Computed values

Experiment gives Ni3Ga (Cu3Au type, Pm-3m) a band gap of 0 eV (a metal, no gap). MS1 gives tetragonal Ni3Ga (space group I4/mmm, tetragonal) a calculated band gap of 0.0 eV. DFT-PBEsol gives orthorhombic WSn2 (space group Fddd, orthorhombic) (remark: without LO-TO splitting) a highest-frequency Γ mode without LO–TO splitting of 220 cm-1. optB86b-vdW predicts that trigonal MoZrSeTe3 (space group P3m1, trigonal) (remark: doubtful: it includes the strain energy of another functional's geometry) has a heat of formation of -0.6 eV per atom. PET-MAD-S 1.6 (machine-learned potential) predicts that tetragonal TlInCuCl2Br2 (space group I4mm, tetragonal) (remark: doubtful: it relaxed to a cell whose proportions differ from the given one's by over 8%) has an average volume per atom of 27 Å³/atom. DFT-PBEsol predicts that monoclinic CuBSSe (space group Cc, monoclinic) (remark: doubtful) has an ε(0) of 10. DFT-HSE06 predicts that GaAlN2 (space group P3m1) (P3m1 order with 12% unlike pairs) (remark: doubtful: it includes the strain energy of another functional's geometry) has a ΔE relative to the P3m1 ordered structure (25% unlike pairs) of -0.559 meV per atom. Measurements on unstrained CrSb2 (loellingite, Pnnm) find a density of 7.25 g/cm³ (80 K). DFT-PBEsol gives orthorhombic CrSb2 (space group Pnn2, orthorhombic) (+2% uniaxial strain parallel to [100]) a cell length a of 6.065 angstrom, a lattice constant b of 6.757 angstrom, a unit-cell edge length c of 3.233 angstrom, a crystallographic density D_x of 7.407 g cm⁻³, an average nearest-neighbor distance of 2.665 angstrom and a shortest center-to-vertex distance in the Cr coordination polyhedron of 2.665 angstrom. PET-OMAD-S (machine-learned potential) gives Y2NiPdAs2 (space group Pmc21) (-0.8% uniaxial strain along [010]) an average volume per atom of 19 Å³/atom. PET-OMAD-S (machine-learned potential) predicts that rhombohedral Ga4BN2P3 (space group R3m, rhombohedral) (remark: without LO-TO splitting) has a highest-frequency Γ mode without LO–TO splitting of 806 cm-1. DFT-HSE06 gives FeRh2Se4 (space group P-1) (remark: doubtful: the cell isn't fully relaxed) a largest on-site spin moment of 3.539 Bohr magnetons. AM05 gives cubic TiMnCo4 (space group F-43m, cubic) a DOS near E_F (about ±0.2 eV) of 1.190 states/eV per atom, a spin polarization P close to the Fermi level of -38.72 % and a largest on-site spin moment of 3.175 Bohr magnetons. DFT-r2SCAN gives monoclinic NbSTe (space group Cm, monoclinic) (under 3 GPa pressure) (remark: doubtful: the average over energy may be far from the value at the Fermi level itself, and can even change the other way) a DOS near E_F (about ±0.4 eV) of 0.613 states/eV per atom. DFT-PBEsol predicts that PrSCl (space group P4/nmm) (+3.6% shear strain between [110] and [001]) has a largest on-site spin moment of 1.923 Bohr magnetons and a shearing stress of 1.245 GPa. DFT-HSE06 gives NaSrHfBiO6 (space group F-43m) a calculated minimum direct energy gap of 3.343 eV. MACE-MPA-0 (machine-learned potential) gives tetragonal Co5Cu2Ag7 (space group P4/mmm, tetragonal) an average volume per atom of 15 Å³/atom. When CdFe2O4 (Fd-3m) is measured, the band gap is 2.3 eV (n-type). DFT-HSE06 predicts that CdFe2O4 (space group Imma) (on the lattice of MgFe2O4) has a calculated band gap of 2.4 eV.